Crystal, Space group, Functional, Remark, Result, lab value
Ge₂S₄F, #14, DFT (r2SCAN), -, net magnetization 0.00 Bohr magnetons per atom, -
InReS₃, #2, r2SCAN+rVV10, -, calculated energy band gap 1.33 eV, -
TiV₂S₇, #11, r2SCAN+rVV10, -, energy relative to competing phases 21 meV/atom; total density of states (TDOS) at EF 0.13 per eV per atom, -
Ag₂Be₂SnS₅, #5, r2SCAN+rVV10, -, net magnetization 0.00 Bohr magnetons per atom, -
Ga₄AlAs₅, #82, DFT (r2SCAN), -, calculated density 4.96 g/cm³; energy relative to competing phases 2 meV/atom; atomization energy per atom 3.42 eV/atom, -
Ti₃AlP₄, #164, r2SCAN+rVV10, -, mean atomic volume 16.5 Å³/atom, -
LaMnAsTe, I-4m2, hybrid DFT (HSE06), -, "calculated smallest direct band-gap energy Eg,dir 0.65 eV; calculated band gap including spin-orbit coupling 0.33 eV", -
BaIn₂Ge₂As₂, #166, DFT (r2SCAN), -, modulus of elasticity in shear 35 GPa; modulus of elasticity in tension 86 GPa, -
ZnGaN₂, #33, DFT (r2SCAN), the magnetic order is undecided, net magnetization 0.11 Bohr magnetons per atom, -
Fe₂₄AsS₂₃(0 0 1) slab, #99, DFT (r2SCAN), -, γ_surf 0.05 J/m², -
MgSe, P-43m, DFT (r2SCAN), -, ion-clamped dielectric constant (r²SCAN) 3.84, "MgSe (rock salt, Fm-3m): electronic permittivity = 5.9"
Ca₃MnC, #47, DFT (r2SCAN), -, modulus of elasticity in shear 23 GPa; modulus of elasticity in tension 55 GPa, -
Cu₂Hg₂O₅, #2, r2SCAN+rVV10, -, calculated density 9.36 g/cm³; energy relative to competing phases 49 meV/atom; atomization energy per atom 3.20 eV/atom, -
Ra₂Sn, #62, DFT (r2SCAN), -, mean atomic volume 48.7 Å³/atom, -
Ti₂RuO₅, #47, r2SCAN+U, -, calculated density 4.14 g/cm³; energy relative to competing phases 275 meV/atom; total density of states (TDOS) at EF 0.19 per eV per atom, -
TiCo₃B, #127, DFT (r2SCAN), -, modulus of elasticity in shear 131 GPa; modulus of elasticity in tension 331 GPa, -